Q: What does vdW-DF give for trigonal IrRu (P3̄m1) (-1% biaxial strain in the (0001) plane)?
A: The computed band gap Eg is 0.00 eV.

Task: estimate the SCAN+rVV10 result for rhombohedral BiZr₂As (R3̄m).
Answer: volume per atom 22.8 Å³ per atom

Q: What does DFT (PBEsol) give for rhombohedral AlCoSr₂ (R3m) (on the lattice of Sr2PdAl)?
A: The computed band gap Eg is 0.00 eV.

Task: estimate the vdW-DF-C09 result for GeH3Cl (Cmc21) (at 2 GPa).
Answer: computed direct gap Eg,dir 4.703 eV

Q: What does DFT (r2SCAN) give for Sr2LuBiO6 (C2/m) (+1.6% biaxial strain in the (010) plane, other dimensions held)?
A: The E(ε) − E(0) is 6.750 meV per atom and the mean in-plane stress σ∥ (positive = tensile) is 4.949 GPa.

Q: What does DFT (r2SCAN) give for Fe2Rh8Zn2SnPb3 (I4/mmm) (+1.6% uniaxial strain along [001], other dimensions held)?
A: The density of electronic states g(E) within roughly 0.4 eV on either side of the Fermi level is 0.482 states/eV per atom, the spin polarisation in the vicinity of the Fermi level is -40.59 %, the largest local magnetic moment (spin contribution) is 3.431 μB, the E(ε) − E(0) is 2.722 meV per atom and the longitudinal stress in uniaxial tension (+) or compression (−) is 3.584 GPa.

Q: What does r2SCAN+D3(BJ) give for C14H12Cl6Si2 (P-1) (at 1.5 GPa)?
A: The computed band gap Eg is 4.33 eV.

Task: estimate the rMS-RPBEl result for monoclinic AlBiAg₂Se₄ (C2/m) (remark: doubtful: it includes the strain energy of another functional's geometry).
Answer: formation energy -0.27 eV/atom

Task: estimate the GW (G₀W₀@r2SCAN) result for RbKMnF6 (F-43m) (spins up-up-down-down).
Answer: computed band gap Eg 7.62 eV

Task: estimate the SevenNet-0 (machine-learned potential) result for tetragonal CdAgPS₄ (I4̄).
Answer: bulk modulus 23 GPa

Q: What does DFT (PBEsol) give for Ni9AuBi2 (P4/mmm)?
A: The volume per atom is 12.9 Å³ per atom.

Q: What does WC give for cubic PtCoAs (F4̄3m) (on the lattice of CoNiAs)?
A: The net spin moment is 0.00 μ_B/atom.

Q: What does DFT (r2SCAN) give for PuAs (Fm-3m)?
A: The volume per atom is 25.7 Å³ per atom.

Q: What does HSE06+BSE give for triclinic C₂H₅NO₂ (P1) (at 4 GPa)?
A: The lowest direct exciton binding energy is 3.089 eV, the lowest bright exciton energy is 5.973 eV and the BSE refractive index at 589 nm is 1.768.

Task: estimate the DFT (PBEsol) result for tetragonal ZnSr₄O₅ (I4/m).
Answer: formation energy -2.44 eV/atom

Q: What does DFT (PBEsol) give for rhombohedral CoFeTi₂Sb₂ (R3m)?
A: The volume per atom is 16.6 Å³ per atom.

Q: What does RPA@r2SCAN give for tetragonal Ru₃Mo₂ (I4/mmm)?
A: The formation energy is 0.24 eV/atom.

Task: estimate the vdW-DF-cx result for orthorhombic ZnCd₂SSe₂ (Cmc2₁).
Answer: direction-averaged hole mass mh (harmonic mean) 0.263 m_e

Q: What does optB86b-vdW give for MgSc4Al5 (P4/mmm) (-1.5% biaxial strain in the (001) plane)?
A: The computed band gap Eg is 0.00 eV.

Q: What does DFT (PBEsol) give for tetragonal Ga₃Ag₄ (I4mm)?
A: The formation energy is 0.01 eV/atom.

Task: estimate the PBEsol+D3 result for trigonal Cd₆SSeTe₄ (P3m1).
Answer: computed band gap Eg 0.16 eV

Q: What does DFT (r2SCAN) give for orthorhombic IrMn₂O₄ (Imma) (Imma order with 62% unlike pairs) (remark: not the ground state)?
A: The formation energy is -1.26 eV/atom.

Task: estimate the rVV10 result for C4H10N4O2 (P21/c) (+3.6% shear strain between [010] and [001]) (remark: doubtful).
Answer: CBM effective mass 2.93 m_e

Q: What does SCAN give for triclinic C₅H₉NSe₃S (P1)?
A: The CBM effective mass is 1.85 m_e.